DFT results

Hf2TiPt9 in P4/mmm by r2SCAN meta-GGA -> average Bader volume of Hf 11.3 Å³, average Bader volume of Ti 8.9 Å³, average Bader volume of Pt 17.5 Å³
Sc3NiAl2C in Fd-3m by r2SCAN meta-GGA (remark: metallic, and in good metals electrons carry most of the heat) -> Pugh's ratio B/G 1.39, vl 7.81 km s⁻¹, sound velocity vT (shear mode) 4.73 km s⁻¹, Debye velocity 5.23 km s⁻¹, Debye characteristic temperature 621 K, minimum lattice thermal conductivity κ_min 1.5 W/(m K)
AuSeO3 in P-1 by r2SCAN+rVV10 -> bulk elastic modulus 25 GPa
Sr(H2PO2)2 in C2/c by r2SCAN with spin–orbit coupling -> spin splitting of the valence band 0.00 meV, linear spin-splitting coefficient for holes 0.00 eV Å, spin splitting of the conduction band 0.00 meV, spin-splitting coefficient α for conduction electrons 0.00 eV Å
Nb4W3Cr in P4/mmm by r2SCAN meta-GGA -> mean atoms-in-molecules (AIM) charge on Nb 0.60 e, mean atoms-in-molecules (AIM) charge on W -0.72 e, mean atoms-in-molecules (AIM) charge on Cr -0.27 e
RbKCl6 in P2/m by r2SCAN+rVV10 shifted to the HSE06 gap -> refractive index at 589 nm at 35° to the c axis 1.61, RI at 589 nm (vibration direction 20° from b) 1.61, index of refraction at 42° to the a-axis for a wavelength of 589 nm 2.75
Ti2MoMn3 in P4/mmm by r2SCAN meta-GGA -> C11 393 GPa, C12 108 GPa, C13 91.0 GPa, C33 337 GPa, C44 80.5 GPa, C66 83.5 GPa
Mg2FeRh5B2 in P4/mbm by r2SCAN meta-GGA -> bulk elastic modulus 200 GPa